compound & space group & theory & result \\
\hline
CaCuAl$_2$ & #166 & r2SCAN meta-GGA & magnetic moment 0.0 μB/atom \\
Li$_2$Al$_3$SbO$_8$ & #166 & r2SCAN meta-GGA & ΔE$_f$ -2.7 eV per atom \\